crystal, symmetry, case, method, remark, result
InGa3Al3N7, R3m, -, DFT-PBEsol, without LO-TO splitting, maximum zone-center phonon frequency (no LO-TO splitting) 815 cm^-1
InAgAu4, "C2/m, monoclinic", [001] axis strained uniaxially by +0.8%, PET-OMAD-S (machine-learned potential), -, total energy per atom referenced to zero strain 0.229 meV atom⁻¹; longitudinal stress in uniaxial tension (+) or compression (−) 0.497 GPa
Ba2Sb2O7, "Imma, orthorhombic", -, DFT (r2SCAN), -, softest optical mode frequency at q = 0 (negative if unstable) 41.96 cm^-1
Al2In2N3P, "Cm, monoclinic", [001] axis strained uniaxially by +1.5%, AM05, -, total energy per atom referenced to zero strain 1.619 meV atom⁻¹; longitudinal stress in uniaxial tension (+) or compression (−) 2.319 GPa
TaCu5, P-62m, -, WC, -, density of electronic states g(E) within roughly 0.2 eV on either side of the Fermi level 0.430 states/eV per atom
Bi2Ca3Ba2O2, "P-4m2, tetragonal", -, MS1, -, reciprocal of the direction-averaged inverse hole effective mass 0.228 m_0
AlLaSi, "P-6m2, hexagonal", -, DFT (LDA), -, ΔEf -0.70 eV per atom
Ir3Ru3Cr2, "Fmmm, orthorhombic", -, DFT (LDA), doubtful: it includes the strain energy of another functional's geometry, ΔEf -0.04 eV per atom
CsH2P, "Cm, monoclinic", -, DFT (r2SCAN), -, total (electronic + ionic) dielectric constant 9.3
BaZrPb2O6, P4mm, -, DFT (r2SCAN), -, volume 15.2 Å³/atom
Au2Cs4HCl, "P2/m, monoclinic", -, PET-OMat-S (machine-learned potential), -, incompressibility 9 GPa
LiSrO2, "P4/mmm, tetragonal", in the SrAgO2 lattice, AM05, doubtful, "ħω_p,c 1.387 eV; ρ0λ along c 35.69 10⁻¹⁶ Ω m²"